Computed values

Ti(0001) (clean surface), ordered monolayer of the amine C6H7N (R-NH2 → RNH2*, R = phenyl), areal density 3.85 nm⁻², 2-molecule supercell / BEEF-vdW on rev-vdW-DF2 geometries (remark: not checked against measurements; r2SCAN+rVV10's magnetism here may be an artefact) / Φ_bare: 4.53 eV
one tin atom adsorbed on the bare (0001) face of β-phase Si3N4, without surface reaction / GGA-PBEsol (remark: the same calculation in r2SCAN+rVV10 missed its lab check; the program warned about an electronic state; the surface is metastable, as it has a lower form) / energy required to remove the adatom from the surface to vacuum as a free atom: 4.13 eV
amorphous Ga-Zn-O with Ga:Zn = 5:1, Ga atom (bonded to 4 O; 3.61 Å from the defect) at an O vacancy (charge 0; the missing O was bonded to 3 Ga; nearest metals Ga at 1.4 Å, Ga at 1.6 Å, Ga at 2.6 Å, Ga at 3.3 Å and Ga at 3.3 Å) / HSE06 on r2SCAN geometries (remark: such values missed their lab check; a learned potential made the glass; includes a lasting rearrangement of the glass; the sign means little, as η is near 1) / ⁷¹Ga C_Q: -13.0 MHz
Si3H8(ads) → SiH3SiH2SiH2(ads) + H(ads) on NiSi2(111) (Si termination, Si precoverage 15.6 nm⁻²), 1.15 nm² surface supercell / harmonic transition-state theory on optB88-vdW//rev-vdW-DF2 (remark: the same calculation in rev-vdW-DF2 missed its lab check on clean surfaces' barriers) / log10(kf/s⁻¹) at 200 °C: 4.0 / log10(kf/s⁻¹) at 300 °C: 5.4 / log10(kf/s⁻¹) at 400 °C: 6.4 / log10 of the probability of reaction per surface impingement from the gas at 300 °C: -6.5
aqueous [Hf(C4H2O4)(OH)2(H2O)5], dodecahedral, singlet, ligand bound by 1 carboxyl O; ligand, in any protonation state: maleate / ωB97M-V/SMD//B3LYP-D4 with 12 explicit outer waters / total charge on the outer waters from IAO population analysis: -0.08 e
amorphous Ta2O5 with 4.7 OH/nm², reaction O-Zr(NEtMe)3* + H2O → O-Zr(NEtMe)2(OH)* + HNEtMe (co-reactant's ligand exchange; following O-H* + Zr(NEtMe)4 → O-Zr(NEtMe)3* + HNEtMe; the grafted Zr is bonded to one O and one OH of the surface), surface cell area 1.27 nm² / ωB97M-V//r2SCAN+rVV10 (remark: r2SCAN+rVV10 missed its lab check on barriers; a barrierless path may exist; a higher saddle may lie on the way; a lower path may exist; one patch of a glass that a learned potential made; other bonds change too; the path ends above the lowest product, and the step's own rise may be far lower; the saddle covers only a later part of the step) / Ea,overall incl. desorption (largest energy increase from any state to a later one): 1.06 eV
breaking of the silicon–silicon bond in SiH3-SiH3 (a molecular model of silicon) by the HF2⁻ ion in water, extra explicit waters: 4, etchant: 1 M, mechanism: associative, path: alternative to the lowest found / DLPNO-CCSD(T)/CBS//B3LYP-D4 plus ωB97M-V/SMD solvation (remark: this method missed its lab check) / ΔG‡(25 °C, largest rise from reactants or any earlier minimum): 111.0 kJ/mol
bilayer of BiTeBr (Br-Bi-Te from the bottom) on BiTeBr (Te-Bi-Br from the bottom) sliding from AbC AcB to AbC BaC stacking, registry given bottom first, anions in caps / r2SCAN+rVV10 (remark: not checked against measurements) / area-normalised energy barrier to interlayer sliding: 1.185 meV/Å^2 / theoretical shear strength for interlayer slip: 246 MPa / monolayer C11^2D: 32.3 N/m / monolayer C12^2D: 8.6 N/m